[HSE06] MgCo₃O₆ (C2, #5): computed band gap = 2.6 eV
[r2SCAN+rVV10] SiS₂ (C2, #5): computed band gap = 3.0 eV
[HSE06] KLiInF5 (C2/c): computed band gap = 7.4 eV
[HSE06] Li₄FeRuO₆ (C2, #5): computed band gap = 2.5 eV